First-principles data

atomic H adsorbed on Al-terminated θ-CuAl2(001) precovered with 16.4 H per nm², in-plane cell area 1.46 nm²
functional: r2SCAN+rVV10//rev-vdW-DF2
remark: the same calculation in rev-vdW-DF2 missed its lab check on clean surfaces; the surface itself rearranges; the search may have missed a lower arrangement of the layer; may include a further rebuilding of the surface
formation energy with H2(g) as the reference state: 0.10 eV
change in E_ads with respect to the pristine surface (positive = less strongly bound): 0.17 eV

hexagonal BN, antisite N on the B sublattice adjacent to C on the B site (NB–CB), at the measured lattice, charge 0, spin 1/2, about C1 symmetry, nucleus: N with 1 C at 1.28 Å and 1 B at 1.44 Å, 2.21 Å from the atom with the most spin
functional: r2SCAN on HSE06 geometries
quadrupolar coupling constant C_Q for nitrogen-14: -3.98 MHz
net unpaired spin inside the atomic Voronoi polyhedron: 0.063 electrons

α-cristobalite SiO2(101) with 4.9 single silanols per nm², reaction O-Zr(NEtMe)3* + N2H4 → O-Zr(NEtMe)2(NHNH2)* + HNEtMe (co-reactant's ligand exchange; following O-H* + Zr(NEtMe)4 → O-Zr(NEtMe)3* + HNEtMe; the grafted Zr is bonded to one O and one OH of the surface), 1.63 nm² cell
functional: transition-state theory on HSE06-D3(BJ)//r2SCAN+rVV10
remark: r2SCAN+rVV10 missed its lab check on barriers; a barrierless path may exist; a higher saddle may lie on the way; a lower path may exist
log10 of the rate constant (s⁻¹) for reaction from the adsorbed state at 100 °C: 2.4
log10 of the rate constant (s⁻¹) for reaction from the adsorbed state at 200 °C: 4.5
log10 of the rate constant (s⁻¹) for reaction from the adsorbed state at 300 °C: 5.8
log10 of the rate constant (s⁻¹) for reaction from the adsorbed state at 400 °C: 6.8

the reaction TiCpCl3* → Ti(cyclo[CCHCHCHCH])Cl3* + H* on Al-terminated γ-TiAl(110) precovered with 7.3 CH3 per nm², 1.37 nm² cell
functional: optB88-vdW//rev-vdW-DF2
remark: the same calculation in rev-vdW-DF2 missed its lab check on clean surfaces' barriers; the barrier may be too high, as the path starts above the reactants' lowest state; the surface itself rearranges; counts from the reactant's rearranged layer; the top may be too high, as its layer is in a higher form than the reactant's; a lower path, on which other bonds change too, may exist
E_TS − E(gas-phase reactant): 1.68 eV
change in transition-state energy from the clean surface, with both energies relative to the gas: 1.57 eV

the reaction OH* → H* + O* on Ni-terminated δ-Ni2Si(100) (axes b < a < c) precovered with 13.4 Si per nm², 1.05 nm² cell
functional: r2SCAN+rVV10//rev-vdW-DF2
remark: not checked against measurements; the surface itself rearranges
reaction energy at infinite separation of the adsorbed species: -0.83 eV

ZnInGaO4 (space group R3m), Pt on Ga's site, ordered model, charge -1, Pt relaxed off the site, no free-carrier scattering, 1e20 defects/cm³
functional: HSE06 (partly with r2SCAN force constants) + T-matrix and Boltzmann transport
remark: the same calculation in r2SCAN missed its lab check on dopants that give free carriers; the defect's scattering is probably a little low; the real, disordered material conducts heat much less well
in-plane (⊥ c) lattice thermal conductivity at room temperature: 19.3 W/(m K)
phonon thermal conductivity parallel to the c-axis at room temperature: 14.3 W/(m K)

HfO2 (space group Pca21), Ti on Hf's site next to Y on Hf's site, charge 0, spin 1/2, about C1 symmetry, nucleus: O with 1 Ti at 1.88 Å, 1 Hf at 2.22 Å and 1 Y at 2.55 Å, 2.25 Å from the atom with the most spin
functional: DFT-HSE06
remark: a lower, rearranged state exists; the electron may be partly the host's own
isotropic part of the ¹⁷O hyperfine tensor: -48.1 MHz
anisotropic ¹⁷O hyperfine coupling constant b (A∥ = a + 2b): -59.8 MHz
e²qQ/h for ¹⁷O: -5.56 MHz
EFG asymmetry parameter η: 0.67
net unpaired spin inside the atomic Voronoi polyhedron: 0.377 electrons
s contribution to the site's PAW-sphere spin magnetisation: 0.009 electrons

loss of one F atom from adsorbed SiF2I2 to the Co/Si-terminated CoSi2(110) surface, leaving SiFI2* and F*
functional: harmonic transition-state theory on rev-vdW-DF2
remark: this method missed its lab check on barriers; the path may rise further; only an estimate, as no saddle converged
log10 of the forward rate coefficient in s⁻¹ at 200 °C: 11.5
log10 of the forward rate coefficient in s⁻¹ at 300 °C: 11.6
log10 of the forward rate coefficient in s⁻¹ at 400 °C: 11.7
300 °C reverse rate constant per site at unit coverages, log10(k/s⁻¹): 4.2
log10 of the reactive sticking coefficient at 300 °C: 0.0